First-principles data

## α-aluminum(III) oxide (R3̄c, rhombohedral), Zr on the Al site, charge +1, atom: O with 3 Al at 1.85 to 2.01 Å and 1 Zr at 1.98 Å, 2.0 Å from the defect
PBEsol ΔSCF on r2SCAN geometries results
remark: such values missed their lab check
change in oxygen 1s binding energy from its perfect-crystal value: 0.62 eV

## monoclinic HfO2(010) between Pt(111) electrodes, O atom (bonded to 3 Hf at 2.04 to 2.08 Å; 3.8 Å into the monoclinic HfO2(010) from the electrode's outer plane) in a stack
LAK ΔSCF on r2SCAN geometries results
remark: atoms' shifts narrowly missed their lab check; one small model of the interface; the shift's zero is unsure by a few tenths of an eV
O 1s core-electron binding energy shift (ΔCEBE), zeroed at the mean 3 to 5.5 Å from the metal in the monoclinic HfO₂(010) layer: -0.31 eV

## F-terminated Si(100)-(2×1) (one F per dimer atom), O atom (bonded to 2 Si of the surface) of reacted N2O (split into N2 (with no bond to the surface) and O (on Si)), θ = 0.85 nm⁻²
r2SCAN ΔSCF on r2SCAN+rVV10 geometries results
remark: not checked against measurements; other products may be lower
ΔBE(O 1s) vs. O bonded to N in N₂O(g): -3.94 eV
initial-state contribution to the O 1s core-level shift relative to O bonded to N in gas-phase N₂O: -0.71 eV
final-state contribution to the O 1s core-level shift relative to O bonded to N in gas-phase N₂O: -3.23 eV

## amorphous SiO2 on rutile SnO2(101), O atom (bonded to 1 Si at 1.62 Å and 1 Sn at 1.95 Å with an angle of 131°; 0.6 Å into the amorphous SiO2 from the interface) in a stack
r2SCAN ΔSCF on HSE06 geometries results
remark: atoms' shifts narrowly missed their lab check; one small model of the interface; includes this model's interface dipole
core-level O 1s binding-energy shift (relative to the mean line inside the rutile SnO2): -0.22 eV

## amorphous InGaZnO4 of low density (4.75 g/cm³), O atom (neighbours Ga at 1.86 Å (which has 4 O), Zn at 1.95 Å (4 O), In at 2.04 Å (5 O); 2.72 Å from the defect) at interstitial H (charge -1; as H on metal; nearest metals Ga at 1.7 Å, Zn at 1.7 Å, Zn at 3.4 Å, In at 3.6 Å and Zn at 3.6 Å)
LAK ΔSCF on r2SCAN geometries results
remark: not checked against measurements; a learned potential made the glass; usually not the lowest form at this charge; without the cell's charged background, about 0.2 eV higher per unit of positive charge
O 1s core-level binding energy shift relative to the O average in the defect-free film: -0.69 eV

## amorphous mixed oxide of indium, gallium and zinc in the atomic proportions 4:2:3, O atom (neighbours Ga at 1.87 Å (which has 4 O), Ga at 1.90 Å (4 O), Zn at 2.10 Å (4 O), In at 2.38 Å (5 O); 2.35 Å from the defect) at interstitial H (charge -1; as H on metal; nearest metals In at 1.9 Å, In at 1.9 Å, Ga at 2.8 Å, Ga at 2.9 Å and In at 3.2 Å)
r2SCAN ΔSCF results
remark: not checked against measurements; a learned potential made the glass; usually not the lowest form at this charge; without the cell's charged background, about 0.2 eV higher per unit of positive charge
O 1s core-level binding energy shift relative to the O average in the defect-free film: 0.21 eV

## Al₂O₃ on InGaZn₄O₇ (both amorphous), O atom (bonded to 2 Al at 1.78 to 1.81 Å and 1 Zn at 2.20 Å; 4.1 Å from the defect's centre; 0.6 Å into the amorphous Al2O3 from the interface) at an O vacancy with 2 N in place of 2 O beside it (charge +3; spin moment 1 μB; 1.3 Å into the amorphous Al2O3 from the interface) in a stack
r2SCAN ΔSCF on HSE06 geometries results
remark: atoms' shifts narrowly missed their lab check; one small model of the interface; the mean of any spin-split line; includes a wider rearrangement of the stack; atoms move off their sites
O 1s chemical shift relative to the same atom in the absence of the defect: 1.49 eV

## amorphous HfO2 between TiN(001) electrodes with 5.2 more O per nm², O atom (bonded to 3 Hf at 1.98 to 2.31 Å; 4.9 Å from the defect's centre; 4.4 Å into the amorphous HfO2 from the electrode's outer plane) at an O vacancy (4.2 Å into the amorphous HfO2 from the electrode's outer plane) in a stack
LAK ΔSCF on r2SCAN geometries results
remark: atoms' shifts narrowly missed their lab check; one small model of the interface; the stack has a lower, rebuilt form; includes a wider rearrangement of the stack; the shift's zero is unsure by a few tenths of an eV
O 1s core-level shift relative to the mean binding energy 3 to 5.5 Å from the metal in defect-free amorphous HfO₂: 0.59 eV

## amorphous oxide of In and Zn in the atomic ratio 1:3, O atom (neighbours Zn at 2.02 Å (which has 4 O), Zn at 2.03 Å (4 O), Zn at 2.08 Å (4 O), In at 2.17 Å (6 O)), pristine, quenched model 4
LAK ΔSCF on r2SCAN geometries results
remark: not checked against measurements; a learned potential made the glass
O 1s core-level binding energy shift relative to the O average in the defect-free film: 0.28 eV

## anatase titanium(IV) oxide, complex of an interstitial H atom and Al on the Ti site, charge 0, atom: O with 1 H at 0.98 Å, 1 Al at 1.96 Å and 2 Ti at 2.10 to 2.22 Å, 1.0 Å from the defect
PBEsol ΔSCF on r2SCAN geometries results
remark: such values missed their lab check
change in oxygen 1s binding energy from its perfect-crystal value: 1.66 eV

## monoclinic HfO2 (P21/c), F on O's site next to a vacancy of O, charge -1, on the O site with 4 Hf at 2.14 to 2.25 Å and the O site with 3 Hf at 2.04 to 2.14 Å, atom: O with 3 Hf at 2.04 to 2.13 Å, 3.5 Å from the defect
r2SCAN ΔSCF results
remark: such values missed their lab check
O 1s core-level shift relative to the same site in the perfect crystal: -0.53 eV
O 1s core-level shift with respect to the site-averaged pristine bulk value: -0.78 eV
initial-state component of the oxygen 1s XPS chemical shift, referenced to the same crystallographic site in the defect-free host: -0.41 eV
final-state relaxation contribution to the O 1s BE shift from the perfect-lattice value at the same site: -0.12 eV

## quartz (silicon(IV) oxide) (P3₂21, trigonal), Hg on the Si site, charge -2, atom: O with 1 Si at 1.56 Å and 1 Hg at 2.25 Å, 2.2 Å from the defect
r2SCAN ΔSCF results
remark: such values missed their lab check
change in oxygen 1s binding energy from its perfect-crystal value: -4.75 eV
initial-state contribution to the O 1s core-level shift relative to the perfect crystal: -3.93 eV
final-state term of the O 1s CLS (referenced to the defect-free bulk): -0.82 eV

## Ru(0001) (clean surface), O atom (bonded to C, and to Ru of the surface) of intact adsorbed acetic acid, θ = 0.99 nm⁻²
PBEsol ΔSCF on r2SCAN+rVV10 geometries results
remark: not checked against measurements
chemical shift of the oxygen 1s binding energy relative to oxygen bonded to carbon in AcOH vapour, corrected by adding the work function of the adsorbate-free surface: -0.84 eV

## bare RuAl(110), O atom (bonded to H and C) of intact adsorbed hexafluoroacetylacetone (enol), coverage 1.00 per nm²
RPBE ΔSCF on r2SCAN+rVV10 geometries results
remark: not checked against measurements
core-level O 1s binding-energy shift (relative to O bonded to H and C in gaseous Hhfac, after adding the adsorbate-free surface's work function): -2.94 eV

## amorphous SiO₂ with a monoclinic HfO₂(001) overlayer, O atom (bonded to 2 Si at 1.63 Å with an angle of 135°; 4.8 Å from the defect's centre; 4.0 Å into the amorphous SiO2 from the interface) at an O vacancy (charge 0; 3.5 Å into the amorphous SiO2 from the interface) in a stack
HSE06 ΔSCF results
remark: atoms' shifts narrowly missed their lab check; one small model of the interface
O 1s chemical shift relative to the same atom in the absence of the defect: -0.06 eV

## pristine Si₀.₅Ge₀.₅(100) with buckled dimers in a p(2×2) arrangement, O atom (bonded to C, and to Si of the surface) of intact adsorbed acetic acid, θ = 0.82 nm⁻²
HSE06 ΔSCF on r2SCAN+rVV10 geometries results
remark: not checked against measurements; one random arrangement of the alloy; less sure, as electrons probably drifted into a level that the hole pulls down
ΔBE(O 1s) vs. O bonded to C in AcOH(g): 0.53 eV